Calculated properties

hexagonal Pd$_2$Si (space group No. 189) was studied in DFT (r2SCAN), where its temperature coefficient of resistance (TCR) at 300 K equals 0.35 % per K, its resistivity ρ at T = 77 K equals 4.5 μΩ·cm, its 300 K resistivity of a 8 nm line along the most conductive of the three axes equals 35 μΩ·cm, its current-weighted MFP at 300 K equals 9.1 nm, its τ$_{Drude}$ (300 K) equals 11 fs and its electron thermal conductivity k$_e$ at 300 K (WF law) equals 33 W/mK.
Within DFT (r2SCAN), YAlSi (space group Cmcm) is found to have a temperature coefficient of resistance (TCR) at 300 K of 0.39 % per K, a resistivity ρ at T = 77 K of 1.6 μΩ·cm, a 300 K resistivity of a 8 nm line along the most conductive of the three axes of 26 μΩ·cm, a current-weighted MFP at 300 K of 14 nm, a τ$_{Drude}$ (300 K) of 17 fs and an electron thermal conductivity k$_e$ at 300 K (WF law) of 47 W/mK.
Within DFT (r2SCAN), MgNiSi2 (space group P21/m) is found to have a temperature coefficient of resistance (TCR) at 300 K of 0.39 % per K, a resistivity ρ at T = 77 K of 1.5 μΩ·cm, a 300 K resistivity of a 8 nm line along the most conductive of the three axes of 18 μΩ·cm, a current-weighted MFP at 300 K of 12 nm, a τ$_{Drude}$ (300 K) of 13 fs and an electron thermal conductivity k$_e$ at 300 K (WF law) of 58 W/mK.
Within DFT (r2SCAN), tetragonal AuPtPdTi (space group No. 119) is found to have a temperature coefficient of resistance (TCR) at 300 K of 0.36 % per K, a resistivity ρ at T = 77 K of 1.6 μΩ·cm, a 300 K resistivity of a 8 nm line along the most conductive of the three axes of 18 μΩ·cm, a current-weighted MFP at 300 K of 15 nm, a τ$_{Drude}$ (300 K) of 26 fs and an electron thermal conductivity k$_e$ at 300 K (WF law) of 70 W/mK.
tetragonal WGe$_2$ (space group No. 139) was studied in PBEsol + SOC, where its temperature coefficient of resistance (TCR) at 300 K equals 0.36 % per K, its resistivity ρ at T = 77 K equals 5.3 μΩ·cm, its 300 K resistivity of a 8 nm line along the most conductive of the three axes equals 36 μΩ·cm, its current-weighted MFP at 300 K equals 8.1 nm, its τ$_{Drude}$ (300 K) equals 12 fs and its electron thermal conductivity k$_e$ at 300 K (WF law) equals 21 W/mK.
LiRh2Si2 (space group P4/mbm) was studied in DFT (r2SCAN), where its temperature coefficient of resistance (TCR) at 300 K equals 0.36 % per K, its resistivity ρ at T = 77 K equals 4.6 μΩ·cm, its 300 K resistivity of a 8 nm line along the most conductive of the three axes equals 49 μΩ·cm, its current-weighted MFP at 300 K equals 8.4 nm, its τ$_{Drude}$ (300 K) equals 10 fs and its electron thermal conductivity k$_e$ at 300 K (WF law) equals 29 W/mK.
tetragonal NiZrP$_2$ (space group No. 129) was studied in DFT (r2SCAN), where its temperature coefficient of resistance (TCR) at 300 K equals 0.38 % per K, its resistivity ρ at T = 77 K equals 3.3 μΩ·cm, its 300 K resistivity of a 8 nm line along the most conductive of the three axes equals 39 μΩ·cm, its current-weighted MFP at 300 K equals 8.4 nm, its τ$_{Drude}$ (300 K) equals 12 fs and its electron thermal conductivity k$_e$ at 300 K (WF law) equals 28 W/mK.
Within PBEsol + SOC, HfZr2N3 (space group P-3m1) is found to have a temperature coefficient of resistance (TCR) at 300 K of 0.43 % per K, a resistivity ρ at T = 77 K of 1.2 μΩ·cm, a 300 K resistivity of a 8 nm line along the most conductive of the three axes of 21 μΩ·cm, a current-weighted MFP at 300 K of 6.1 nm, a τ$_{Drude}$ (300 K) of 5.8 fs and an electron thermal conductivity k$_e$ at 300 K (WF law) of 60 W/mK.
tetragonal CuHfGe$_2$ (space group No. 129) was studied in PBEsol + SOC, where its temperature coefficient of resistance (TCR) at 300 K equals 0.36 % per K, its resistivity ρ at T = 77 K equals 3.3 μΩ·cm, its 300 K resistivity of a 8 nm line along the most conductive of the three axes equals 35 μΩ·cm, its current-weighted MFP at 300 K equals 7.2 nm, its τ$_{Drude}$ (300 K) equals 10 fs and its electron thermal conductivity k$_e$ at 300 K (WF law) equals 34 W/mK.
Within DFT (r2SCAN), Zr4NiP (space group P4/mcc) is found to have a temperature coefficient of resistance (TCR) at 300 K of 0.36 % per K, a resistivity ρ at T = 77 K of 14 μΩ·cm, a 300 K resistivity of a 8 nm line along the most conductive of the three axes of 81 μΩ·cm, a current-weighted MFP at 300 K of 2.4 nm, a τ$_{Drude}$ (300 K) of 7.2 fs and an electron thermal conductivity k$_e$ at 300 K (WF law) of 8.2 W/mK.
orthorhombic PrSi (space group No. 62) was studied in DFT (r2SCAN), where its temperature coefficient of resistance (TCR) at 300 K equals 0.37 % per K, its resistivity ρ at T = 77 K equals 7.2 μΩ·cm, its 300 K resistivity of a 8 nm line along the most conductive of the three axes equals 37 μΩ·cm, its current-weighted MFP at 300 K equals 4.5 nm, its τ$_{Drude}$ (300 K) equals 10 fs and its electron thermal conductivity k$_e$ at 300 K (WF law) equals 15 W/mK.
Within DFT (r2SCAN), tetragonal Al$_8$Si (space group No. 139) is found to have a temperature coefficient of resistance (TCR) at 300 K of 0.39 % per K, a resistivity ρ at T = 77 K of 0.48 μΩ·cm, a 300 K resistivity of a 8 nm line along the most conductive of the three axes of 12 μΩ·cm, a current-weighted MFP at 300 K of 15 nm, a τ$_{Drude}$ (300 K) of 9.5 fs and an electron thermal conductivity k$_e$ at 300 K (WF law) of 170 W/mK.
Within DFT (r2SCAN), Sc4P3Se (space group Cmmm) is found to have a temperature coefficient of resistance (TCR) at 300 K of 0.41 % per K, a resistivity ρ at T = 77 K of 1.2 μΩ·cm, a 300 K resistivity of a 8 nm line along the most conductive of the three axes of 30 μΩ·cm, a current-weighted MFP at 300 K of 15 nm, a τ$_{Drude}$ (300 K) of 21 fs and an electron thermal conductivity k$_e$ at 300 K (WF law) of 50 W/mK.
Within DFT (r2SCAN), cubic Hf$_2$C (space group No. 227) is found to have a temperature coefficient of resistance (TCR) at 300 K of 0.40 % per K, a resistivity ρ at T = 77 K of 4.4 μΩ·cm, a 300 K resistivity of a 8 nm line along the most conductive of the three axes of 55 μΩ·cm, a current-weighted MFP at 300 K of 11 nm, a τ$_{Drude}$ (300 K) of 20 fs and an electron thermal conductivity k$_e$ at 300 K (WF law) of 24 W/mK.
Within DFT (r2SCAN), SmAg2Si2 (space group I4/mmm, no. 139) is found to have a temperature coefficient of resistance (TCR) at 300 K of 0.37 % per K, a resistivity ρ at T = 77 K of 1.8 μΩ·cm, a 300 K resistivity of a 8 nm line along the most conductive of the three axes of 37 μΩ·cm, a current-weighted MFP at 300 K of 19 nm, a τ$_{Drude}$ (300 K) of 21 fs and an electron thermal conductivity k$_e$ at 300 K (WF law) of 61 W/mK.
cubic IrMgTb$_4$ (space group No. 216) was studied in DFT (r2SCAN), where its temperature coefficient of resistance (TCR) at 300 K equals 0.34 % per K, its resistivity ρ at T = 77 K equals 52 μΩ·cm, its 300 K resistivity of a 8 nm line along the most conductive of the three axes equals 280 μΩ·cm, its current-weighted MFP at 300 K equals 1.9 nm, its τ$_{Drude}$ (300 K) equals 7.2 fs and its electron thermal conductivity k$_e$ at 300 K (WF law) equals 3.1 W/mK.
cubic Ti$_8$CN$_7$ (space group No. 225) was studied in DFT (r2SCAN), where its temperature coefficient of resistance (TCR) at 300 K equals 0.45 % per K, its resistivity ρ at T = 77 K equals 1.4 μΩ·cm, its 300 K resistivity of a 8 nm line along the most conductive of the three axes equals 26 μΩ·cm, its current-weighted MFP at 300 K equals 4.3 nm, its τ$_{Drude}$ (300 K) equals 6.4 fs and its electron thermal conductivity k$_e$ at 300 K (WF law) equals 35 W/mK.
Hf (space group P6/mmm) was studied in PBEsol + SOC, where its temperature coefficient of resistance (TCR) at 300 K equals 0.35 % per K, its resistivity ρ at T = 77 K equals 7.4 μΩ·cm, its 300 K resistivity of a 8 nm line along the most conductive of the three axes equals 50 μΩ·cm, its current-weighted MFP at 300 K equals 4.5 nm, its τ$_{Drude}$ (300 K) equals 9.5 fs and its electron thermal conductivity k$_e$ at 300 K (WF law) equals 20 W/mK.
rhombohedral Hf$_2$PSe$_2$ (space group No. 166) was studied in PBEsol + SOC, where its temperature coefficient of resistance (TCR) at 300 K equals 0.36 % per K, its resistivity ρ at T = 77 K equals 7.1 μΩ·cm, its 300 K resistivity of a 8 nm line along the most conductive of the three axes equals 43 μΩ·cm, its current-weighted MFP at 300 K equals 5.9 nm, its τ$_{Drude}$ (300 K) equals 8.2 fs and its electron thermal conductivity k$_e$ at 300 K (WF law) equals 19 W/mK.
Hf3Cu4Si2 (space group P-62m) was studied in DFT (r2SCAN), where its temperature coefficient of resistance (TCR) at 300 K equals 0.37 % per K, its resistivity ρ at T = 77 K equals 8.3 μΩ·cm, its 300 K resistivity of a 8 nm line along the most conductive of the three axes equals 69 μΩ·cm, its current-weighted MFP at 300 K equals 5.6 nm, its τ$_{Drude}$ (300 K) equals 15 fs and its electron thermal conductivity k$_e$ at 300 K (WF law) equals 14 W/mK.
SrNbO3 (space group Pnma) was studied in DFT (r2SCAN), where its temperature coefficient of resistance (TCR) at 300 K equals 0.49 % per K, its resistivity ρ at T = 77 K equals 0.72 μΩ·cm, its 300 K resistivity of a 8 nm line along the most conductive of the three axes equals 21 μΩ·cm, its current-weighted MFP at 300 K equals 14 nm, its τ$_{Drude}$ (300 K) equals 21 fs and its electron thermal conductivity k$_e$ at 300 K (WF law) equals 67 W/mK.
SrPd2Si2 (space group I4/mmm) was studied in DFT (r2SCAN), where its temperature coefficient of resistance (TCR) at 300 K equals 0.36 % per K, its resistivity ρ at T = 77 K equals 3.9 μΩ·cm, its 300 K resistivity of a 8 nm line along the most conductive of the three axes equals 29 μΩ·cm, its current-weighted MFP at 300 K equals 5.4 nm, its τ$_{Drude}$ (300 K) equals 7.2 fs and its electron thermal conductivity k$_e$ at 300 K (WF law) equals 31 W/mK.
Within DFT (r2SCAN), monoclinic WN (space group No. 8) is found to have a temperature coefficient of resistance (TCR) at 300 K of 0.44 % per K, a resistivity ρ at T = 77 K of 3.1 μΩ·cm, a 300 K resistivity of a 8 nm line along the most conductive of the three axes of 40 μΩ·cm, a current-weighted MFP at 300 K of 18 nm, a τ$_{Drude}$ (300 K) of 34 fs and an electron thermal conductivity k$_e$ at 300 K (WF law) of 28 W/mK.
Within DFT (r2SCAN), orthorhombic CoErC$_2$ (space group No. 38) is found to have a temperature coefficient of resistance (TCR) at 300 K of 0.45 % per K, a resistivity ρ at T = 77 K of 4.7 μΩ·cm, a 300 K resistivity of a 8 nm line along the most conductive of the three axes of 60 μΩ·cm, a current-weighted MFP at 300 K of 5.2 nm, a τ$_{Drude}$ (300 K) of 18 fs and an electron thermal conductivity k$_e$ at 300 K (WF law) of 14 W/mK.